r2SCAN+rVV10 gives tetragonal Ti2WGa (space group P4/mmm, No. 123) a shear modulus of 80 GPa and a Young's modulus of 207 GPa.

DFT (r2SCAN) gives tetragonal Nb3Ru4Zn (space group P4/mmm, No. 123) a volume of 15.1 Å³ per atom.